TiN(111) with a complete O monolayer at the would-be N positions and 1/3 ML of H bound to O, N atom (bonded to 2 H, and to Ti of the surface) of intact adsorbed NH2, areal coverage of 1.08 per square nanometer by r2SCAN ΔSCF on r2SCAN+rVV10 geometries (remark: not checked against measurements; an idealized termination; at best metastable, as a reacted form is lower; a bond of the surface opens) → initial-state component of the N 1s XPS chemical shift with respect to N coordinated by 3 H in gaseous NH3, after addition of the adsorbate-free substrate's work function 0.55 eV
bare Al(111) surface, N atom (bonded to 2 C and Hf; one of 2 alike) of intact adsorbed Hf(NMe2)4, areal coverage of 0.91 per square nanometer by r2SCAN ΔSCF on r2SCAN+rVV10 geometries (remark: not checked against measurements) → initial-state term of the nitrogen 1s core-level shift (CLS) after adding the adsorbate-free surface's work function, taking nitrogen bonded to 2 C and Hf in an isolated Hf[N(CH₃)₂]₄ molecule as zero 1.40 eV